Computed values

Task: estimate the r2SCAN result for Ag2 Cu1 F6 In1 (space group No. 14).
Answer: distance between the nearest copper and fluorine atoms 2.01 Å, distance between the nearest indium and fluorine atoms 2.09 Å and distance between the nearest silver and fluorine atoms 2.44 Å

Task: estimate the r2SCAN result for C1 Ge1 Ti1 V1 (space group No. 187).
Answer: distance between the nearest vanadium and carbon atoms 2.05 Å, distance between the nearest titanium and carbon atoms 2.11 Å, distance between the nearest vanadium and germanium atoms 2.61 Å and distance between the nearest titanium and germanium atoms 2.72 Å

Task: estimate the r²SCAN+rVV10 result for K2 Pu1 Se4 Y1 (space group No. 10).
Answer: distance between the nearest yttrium and selenium atoms 2.88 Å, distance between the nearest plutonium and selenium atoms 2.93 Å and distance between the nearest potassium and selenium atoms 3.26 Å

Task: estimate the r2SCAN result for K2HgF5 (space group C2/c).
Answer: distance between the nearest mercury and fluorine atoms 2.07 Å and distance between the nearest potassium and fluorine atoms 2.61 Å

Task: estimate the r²SCAN+rVV10 result for In4 Mn1 Se8 Zn1 (space group No. 81).
Answer: distance between the nearest zinc and selenium atoms 2.47 Å, distance between the nearest manganese and selenium atoms 2.53 Å and distance between the nearest indium and selenium atoms 2.60 Å

Q: What does r2SCAN give for B1 P1 Pd6 Sr2 (space group No. 166)?
A: The distance between the nearest palladium and boron atoms is 2.12 Å, the distance between the nearest palladium and phosphorus atoms is 2.45 Å and the distance between the nearest strontium and palladium atoms is 3.10 Å.

Q: What does r2SCAN give for Ca1 Ir2 Nb2 (space group No. 139)?
A: The distance between the nearest niobium and iridium atoms is 2.58 Å and the distance between the nearest calcium and iridium atoms is 3.41 Å.

Q: What does r²SCAN+U give for lammerite (cupric arsenate)?
A: The distance between the nearest arsenic and oxygen atoms is 1.67 Å and the distance between the nearest copper and oxygen atoms is 1.93 Å.

Task: estimate the r2SCAN result for Ta4C3 (space group C2/m).
Answer: distance between the nearest tantalum and carbon atoms 2.14 Å

Task: estimate the r2SCAN result for B2 Ir2 Rh1 Sc1 (space group No. 65).
Answer: distance between the nearest rhodium and boron atoms 2.15 Å, distance between the nearest iridium and boron atoms 2.16 Å and shortest Sc–Sc bond length 2.91 Å

Q: What does r²SCAN+U give for Cu2 La3 Lu1 O8 (space group No. 99)?
A: The distance between the nearest copper and oxygen atoms is 1.97 Å, the distance between the nearest lutetium and oxygen atoms is 2.24 Å and the distance between the nearest lanthanum and oxygen atoms is 2.36 Å.

Task: estimate the r2SCAN result for Ca1 Co2 (space group No. 227).
Answer: shortest Co–Co bond length 2.55 Å and distance between the nearest calcium and cobalt atoms 2.99 Å

Task: estimate the r2SCAN result for Sc5Ir4Ag (space group P4/mmm).
Answer: distance between the nearest scandium and iridium atoms 2.76 Å and distance between the nearest scandium and silver atoms 2.99 Å

Task: estimate the r2SCAN result for Mg2 O8 Te1 U1 (space group No. 65).
Answer: distance between the nearest tellurium and oxygen atoms 1.86 Å, distance between the nearest uranium and oxygen atoms 1.92 Å and distance between the nearest magnesium and oxygen atoms 2.03 Å

Task: estimate the r2SCAN result for As1 C1 Zr2 (space group No. 194).
Answer: distance between the nearest zirconium and carbon atoms 2.38 Å and distance between the nearest zirconium and arsenic atoms 2.75 Å

Task: estimate the r²SCAN+U result for Na4BaCu3F12 (space group Im-3).
Answer: distance between the nearest copper and fluorine atoms 1.90 Å, distance between the nearest sodium and fluorine atoms 2.22 Å and distance between the nearest barium and fluorine atoms 2.89 Å

Task: estimate the r2SCAN result for Cu3 Pt1 Sc4 (space group No. 123).
Answer: distance between the nearest scandium and copper atoms 2.81 Å and distance between the nearest scandium and platinum atoms 2.82 Å

Q: What does r2SCAN give for As2 K2 O9 U1 (space group No. 59)?
A: The distance between the nearest arsenic and oxygen atoms is 1.63 Å, the distance between the nearest uranium and oxygen atoms is 1.79 Å and the distance between the nearest potassium and oxygen atoms is 2.73 Å.

Task: estimate the r2SCAN result for Ni14 Sb1 Ti1 (space group No. 123).
Answer: shortest Ni–Ni bond length 2.44 Å, distance between the nearest nickel and antimony atoms 2.52 Å and distance between the nearest titanium and nickel atoms 2.52 Å

Task: estimate the r²SCAN+U result for Ca1 Cu3 O12 V4 (space group No. 148).
Answer: distance between the nearest vanadium and oxygen atoms 1.87 Å, distance between the nearest copper and oxygen atoms 1.95 Å and distance between the nearest calcium and oxygen atoms 2.55 Å

Task: estimate the r²SCAN+rVV10 result for Ag2 Ba2 Ce1 S5 (space group No. 12).
Answer: distance between the nearest silver and sulfur atoms 2.50 Å, distance between the nearest cerium and sulfur atoms 2.70 Å and distance between the nearest barium and sulfur atoms 3.11 Å

Task: estimate the r2SCAN result for Mn12 P3 Si1 (space group No. 1).
Answer: distance between the nearest manganese and phosphorus atoms 2.30 Å and distance between the nearest manganese and silicon atoms 2.38 Å

Task: estimate the r2SCAN result for ZrTiCu4 (space group P4/mmm).
Answer: shortest Cu–Cu bond length 2.55 Å, distance between the nearest titanium and copper atoms 2.57 Å and distance between the nearest zirconium and copper atoms 2.78 Å

Task: estimate the r2SCAN result for K2 O6 Pu1 Rb3 (space group No. 12).
Answer: distance between the nearest plutonium and oxygen atoms 2.02 Å, distance between the nearest potassium and oxygen atoms 2.73 Å and distance between the nearest rubidium and oxygen atoms 2.77 Å